Calculated properties

AgIn$_6$Bi [#123] by r2SCAN+SOC => average volume per atom 25.9 Å³ per atom
WTa3Co7Cu [P3m1] by PET-OMat-S (machine-learned potential) => average volume per atom 12.6 Å³ per atom
Nb$_{10}$Si$_7$ [#162] by r2SCAN+SOC => average volume per atom 16.0 Å³ per atom
Nb$_4$Ge$_2$BC [#149] by r2SCAN meta-GGA => average volume per atom 14.6 Å³ per atom
Mg$_3$S$_2$Te [#164], -2% uniaxial strain along [11-20] by DFT (PBEsol) => average volume per atom 19.8 Å³ per atom
TaP$_2$BiO$_{10}$ [#8], at 8 GPa by SevenNet-0 (machine-learned potential) => average volume per atom 10.7 Å³ per atom
Hg3Zn3S4Se2 [P3m1], -0.75% uniaxial strain along [11-20] by HSE06 hybrid DFT => average volume per atom 23.9 Å³ per atom
Ga4Al2N5P [Cm], at 4 GPa by DFT (PBEsol) => average volume per atom 12.1 Å³ per atom